Calculations on CH₃ on Co/Si-terminated CoSi(100) with 3.4 preadsorbed CH₂CHCH₂ per nm² (in-plane cell area 1.17 nm²) with RPBE//rev-vdW-DF2 (remark: the same calculation in rev-vdW-DF2 missed its lab check on clean surfaces) yield an adsorption energy (negative values indicate binding) of -1.11 eV and an E_ads − E_ads(clean surface), positive if weaker of 0.67 eV. Calculations on CO adsorbed on Mo(110) precovered with 6.2 Br per nm² (1.12 nm² cell) with r²SCAN+rVV10//rev-vdW-DF2 (remark: the same calculation in rev-vdW-DF2 missed its lab check on clean surfaces) yield an adsorption energy (negative values indicate binding) of -2.01 eV and an E_ads − E_ads(clean surface), positive if weaker of 0.16 eV. With HSE06-D3//r²SCAN+rVV10, we obtain for NH2 adsorbed on bare tetragonal SrTiO3(001), SrO-ended (coverage 0.83 per nm², intact) (remark: not checked against measurements; the real surface's reconstruction is left out) an E_ads (negative for stable adsorption) of -0.62 eV. With r²SCAN+rVV10, we obtain for ZrCp(NMe2)3 adsorbed on bare GaN(10-10) (coverage 0.55 per nm², intact) (remark: not checked against measurements; partly dissociated, with a bond stretched by over 18%) an E_ads (negative for stable adsorption) of -3.85 eV. Calculations on I* on Ru(0001) with 4.9 pre-adsorbed I* per nm² (in-plane cell area 1.02 nm²) with RPBE//rev-vdW-DF2 (remark: the same calculation in rev-vdW-DF2 missed its lab check on clean surfaces) yield an adsorption energy (negative values indicate binding) of -1.75 eV and an E_ads − E_ads(clean surface), positive if weaker of 1.23 eV. With RPBE-D3//r²SCAN+rVV10, we obtain for HCOOH adsorbed on hydroxylated wurtzite ZnO(0001) with 5.6 bridging OH per nm² (coverage 0.92 × 10¹⁴ cm⁻², molecular state) (remark: not checked against measurements; the slab has an unscreened polarization field; at best metastable, as a reacted form is lower in r2SCAN+rVV10; a bond of the surface opens) an E_ads (negative for stable adsorption) of -1.14 eV. With rev-vdW-DF2, we obtain for SiH₃Br on the Mo/Si-terminated (110) surface of tetragonal MoSi₂ (remark: this method missed its lab check) an adsorption energy (negative values indicate binding) of -1.79 eV and a ΔEf (vs. SiH₄(g), HBr(g), H₂(g)) of -2.52 eV. Calculations on WO₂Cl₂ on Si-terminated tetragonal WSi₂(112) in the presence of preadsorbed hydrogen (7.2 × 10¹⁴ atoms/cm²) (in-plane cell area 1.24 nm²) with r²SCAN+rVV10//rev-vdW-DF2 (remark: the same calculation in rev-vdW-DF2 missed its lab check on clean surfaces; the layer rearranges into a higher form than its reference, and a lower one may exist) yield an adsorption energy (negative values indicate binding) of -3.13 eV. Calculations on SiH3N(CH3)2 adsorbed on Ni-terminated δ-Ni2Si(100) (axes b < a < c) precovered with 2.9 PF3 per nm² (1.05 nm² cell) with RPBE//rev-vdW-DF2 (remark: the same calculation in rev-vdW-DF2 missed its lab check on clean surfaces; the layer rearranges into a higher form than its reference, and a lower one may exist; an adsorbed state may be short-lived; it may split as it lands) yield an adsorption energy (negative values indicate binding) of -0.49 eV and an E_ads − E_ads(clean surface), positive if weaker of 0.65 eV. Calculations on Rh(100) with adsorbed cyclo-CH₂CHCHCH₂CHCHCHCH with optB88-vdW//rev-vdW-DF2 (remark: the same calculation in rev-vdW-DF2 missed its lab check) yield an adsorption energy (negative values indicate binding) of -3.57 eV and a formation energy relative to CH₄(g) and H₂(g) of 5.80 eV. Calculations on CH₃ adsorbed on Al-terminated γ-TiAl(110) precovered with 8.8 Cl per nm² (in-plane cell area 1.37 nm²) with rev-vdW-DF2 (remark: this method missed its lab check on clean surfaces; the surface itself rearranges; the layer has a lower arrangement that the search missed; the search may have missed a lower arrangement of the layer; may include a further rebuilding of the surface; the layer is metastable) yield an adsorption energy (negative values indicate binding) of -2.45 eV. With HSE06-D3//r²SCAN+rVV10, we obtain for Ta(NMe2)5 adsorbed on fluorinated bixbyite Y2O3(111), with 3.1 bridging F per nm² (coverage 0.52 × 10¹⁴ cm⁻², molecular state) (remark: not checked against measurements) an E_ads (negative for stable adsorption) of -1.66 eV. Calculations on Cu(Me-amd) adsorbed on Al-terminated θ-CuAl2(001) precovered with 16.4 H per nm² (1.46 nm² cell, Me-amd: N,N'-dimethylacetamidinate) with rev-vdW-DF2 (remark: this method missed its lab check on clean surfaces; the surface itself rearranges; the layer rearranges into a higher form than its reference, and a lower one may exist; an adsorbed state may be short-lived; it may split as it lands; the search may have missed a lower arrangement of the layer; may include a further rebuilding of the surface) yield an adsorption energy (negative values indicate binding) of -4.45 eV and an E_ads − E_ads(clean surface), positive if weaker of -0.03 eV. Calculations on RuF5 adsorbed on Al-terminated RuAl(100) precovered with 22.3 Ru per nm² (1.07 nm² cell) with r²SCAN+rVV10//rev-vdW-DF2 (remark: the same calculation in rev-vdW-DF2 missed its lab check on clean surfaces; the layer rearranges into a lower form than its reference; an adsorbed state may be short-lived; it may split as it lands; the layer has a lower arrangement that the search missed; the layer is metastable) yield an adsorption energy (negative values indicate binding) of -6.40 eV and an E_ads − E_ads(clean surface), positive if weaker of 2.81 eV. With ωB97M-V//r²SCAN+rVV10, we obtain for WCl₅ adsorbed on bare hexagonal La₂O₃(0001) (coverage 0.83 × 10¹⁴ cm⁻², molecular state) (remark: not checked against measurements) an E_ads (negative for stable adsorption) of -3.91 eV. Calculations on Ta(NMe2)5 adsorbed on bare β-Si3N4(0001) (coverage 0.67 × 10¹⁴ cm⁻², molecular state) with RPBE-D3//r²SCAN+rVV10 (remark: not checked against measurements; the surface is metastable, as it has a lower form; at best metastable, as a reacted form is lower in r2SCAN+rVV10) yield an E_ads (negative for stable adsorption) of -3.23 eV. Calculations on ZrCl₄/α-cristobalite SiO₂(101) with 4.9 Si–H nm⁻² (coverage 0.61 × 10¹⁴ cm⁻², molecular state) with r²SCAN+rVV10 (remark: not checked against measurements) yield an E_ads (negative for stable adsorption) of -0.40 eV. With optB88-vdW//rev-vdW-DF2, we obtain for CH2CCH2 adsorbed on Hf/N-terminated HfN(100) (remark: the same calculation in rev-vdW-DF2 missed its lab check) an adsorption energy (negative values indicate binding) of -2.15 eV and a formation energy relative to CH₄(g) and H₂(g) of 2.49 eV. With r²SCAN+rVV10//rev-vdW-DF2, we obtain for Al(dmap)Cl2 adsorbed on Al-terminated Ni2Al3(10-11) (dmap: 1-dimethylamino-2-propoxide) (remark: the same calculation in rev-vdW-DF2 missed its lab check) an adsorption energy (negative values indicate binding) of -2.20 eV and a ΔE_form vs. solid Al and gaseous CH₄, H₂O, NH₃, HCl, H₂ of -1.36 eV. Calculations on CH₃ adsorbate on the Si-terminated (011) surface of IrSi (axis setting b < a < c) precovered with 5.1 F atoms per nm² (in-plane cell area 1.57 nm²) with r²SCAN+rVV10//rev-vdW-DF2 (remark: the same calculation in rev-vdW-DF2 missed its lab check on clean surfaces) yield an adsorption energy (negative values indicate binding) of -2.01 eV and an E_ads − E_ads(clean surface), positive if weaker of 0.70 eV. Calculations on adsorbed SiCl₄ on Si-terminated Mo₃Si(110) carrying 16.3 pre-adsorbed O per nm² (in-plane cell area 1.35 nm²) with optB88-vdW//rev-vdW-DF2 (remark: the same calculation in rev-vdW-DF2 missed its lab check on clean surfaces; the surface itself rearranges; the layer rearranges into a lower form than its reference; the search may have missed a lower arrangement of the layer; may include a further rebuilding of the surface) yield an adsorption energy (negative values indicate binding) of -0.58 eV and an E_ads − E_ads(clean surface), positive if weaker of -0.04 eV. Calculations on GaMe3 adsorbed on chlorinated α-Al2O3(0001), with 5.1 terminal Cl and 5.1 bridging OH per nm² (coverage 0.73 × 10¹⁴ cm⁻², molecular state) with RPBE-D3//r²SCAN+rVV10 (remark: not checked against measurements) yield an E_ads (negative for stable adsorption) of -0.33 eV. With r²SCAN+rVV10//rev-vdW-DF2, we obtain for N₂O on Ir(111) at an initial Cp coverage of 1.9 nm⁻² (in-plane cell area 1.61 nm²) (remark: the same calculation in rev-vdW-DF2 missed its lab check on clean surfaces; the layer rearranges into a lower form than its reference) an adsorption energy (negative values indicate binding) of -1.04 eV. Calculations on adsorbed Al(CH₃)₃ on Al-terminated Al₃Ti(110) carrying 8.6 pre-adsorbed Br per nm² (in-plane cell area 1.4 nm²) with rev-vdW-DF2 (remark: this method missed its lab check on clean surfaces; the surface itself rearranges; the layer rearranges into a lower form than its reference; an adsorbed state may be short-lived; it may split as it lands; the layer has a lower arrangement that the search missed; may include a further rebuilding of the surface) yield an adsorption energy (negative values indicate binding) of -0.47 eV. Calculations on aniline adsorbed on AlN(10-10), with one OH on each top Al and one H on each top N (coverage 1.08 × 10¹⁴ cm⁻², molecular state) with ωB97M-V//r²SCAN+rVV10 (remark: not checked against measurements; the surface is metastable, as it has a lower form) yield an E_ads (negative for stable adsorption) of -0.69 eV. With ωB97M-V//r²SCAN+rVV10, we obtain for DMA on the clean GaP(110) surface (coverage 0.80 × 10¹⁴ cm⁻², molecular state) (remark: the same calculation in r2SCAN+rVV10 missed its lab check) an E_ads (negative for stable adsorption) of -1.65 eV. Calculations on CoCl₂ on Al/Co-terminated CoAl(110) with 6.6 preadsorbed CH₃ per nm² (in-plane cell area 0.91 nm²) with optB88-vdW//rev-vdW-DF2 (remark: the same calculation in rev-vdW-DF2 missed its lab check on clean surfaces; the layer rearranges into a higher form than its reference, and a lower one may exist) yield an adsorption energy (negative values indicate binding) of -2.15 eV. Calculations on the Br₂/monoclinic ZrO₂(1̄11) adsorption system, bare surface (coverage 0.75 × 10¹⁴ cm⁻², molecular state) with rev-vdW-DF2//r²SCAN+rVV10 (remark: not checked against measurements; at best metastable, as a reacted form is lower in r2SCAN+rVV10) yield an E_ads (negative for stable adsorption) of -0.77 eV. Calculations on SiH2(NHtBu)2 adsorbed on fluorinated bixbyite In2O3(111), with 3.4 bridging F per nm² (coverage 0.56 × 10¹⁴ cm⁻², molecular state) with rev-vdW-DF2//r²SCAN+rVV10 (remark: not checked against measurements; at best metastable, as a reacted form is lower in r2SCAN+rVV10) yield an E_ads (negative for stable adsorption) of -1.61 eV. Calculations on SiH₃Cl on Si-terminated C54 TiSi₂(111) with preadsorbed C₆H₆ (1.7 nm⁻²) (in-plane cell area 1.82 nm²) with RPBE//rev-vdW-DF2 (remark: the same calculation in rev-vdW-DF2 missed its lab check on clean surfaces; a pose with a barely broken bond is lower; an adsorbed state may be short-lived) yield an adsorption energy (negative values indicate binding) of 0.27 eV. With RPBE-D3//r²SCAN+rVV10, we obtain for SiMe3(NMe2) adsorbed on fluorinated rutile SnO2(110), with 4.7 terminal F and 4.7 bridging F per nm² (coverage 0.78 × 10¹⁴ cm⁻², molecular state) (remark: not checked against measurements; the gap nearly closes, so it's sensitive to the cell and method; depends on the slab's thickness; at best metastable, as a reacted form is lower in r2SCAN+rVV10) an E_ads (negative for stable adsorption) of -1.44 eV. Calculations on C₂H₄/a-HfO₂ (6.7 F nm⁻²) (coverage 0.84 × 10¹⁴ cm⁻², molecular state) with rev-vdW-DF2//r²SCAN+rVV10 (remark: not checked against measurements; one small patch, and a learned potential made the glass; the surface is metastable, as it has a lower form) yield an E_ads (negative for stable adsorption) of -0.50 eV.